Computed values

r2SCAN meta-GGA run on CaAl3SiN5 [P21], (301) surface finished: surface energy γ = 1.9 J/m2
r2SCAN meta-GGA run on tungsten molybdenum oxide (WMoO6) [P2_1/c], (010) face (remark: perhaps lowered by a distortion) finished: surface energy γ = 0.5 J/m2
r²SCAN+rVV10 run on SF6 [P-3m1], (21-31) face finished: surface energy γ = 0.1 J/m2
r2SCAN meta-GGA run on Zr2Ta2C3 [C2/m], (101) surface finished: surface energy γ = 2.3 J/m2